{"compound": "anatase TiO2(001) with a terminal hydroxyl coverage of 4.7 OH/nm²", "system": "reaction O-TiI3* + H2O → O-TiI2(OH)* + HI (co-reactant's ligand exchange; following O-H* + TiI4 → O-TiI3* + HI; the grafted Ti is bonded to one O and one OH of the surface), lateral cell area of 1.28 nm²", "method": "r2SCAN+rVV10", "ZPE contribution to the adsorption energy of the precursor state before reaction [eV]": 0.11, "zero-point correction to ΔE_rxn, from the separated reactants to the separated products [eV]": -0.08}
{"compound": "(0001) surface of LaF3", "system": "ligand transfer F* + GeCl4 → Cl* + GeFCl3, which hands Cl to a top La atom (originally bonded to 9 F), A = 1.33 nm² per surface cell", "method": "r2SCAN+rVV10", "remark": "other bonds change too", "zero-point energy contribution to the adsorption energy prior to reaction [eV]": 0.03, "change in zero-point energy from the separated reactants to the separated products [eV]": 0.01}